First-principles data

[r2SCAN+rVV10] Pnma NiSi(010) ∥ bilayer graphene coincidence interface with Al on an Ni site, a single solute atom per 1.13 nm², 4:21 in-plane cell ratio, misoriented by 12.6°, graphene strained 2.4%/1% (remark: not checked against measurements; an idealized interface, with no sites tried inside the graphene): free-surface segregation energy from a substitutional site in bulk NiSi (negative if bound), solute on the NiSi fracture surface = -2.20 eV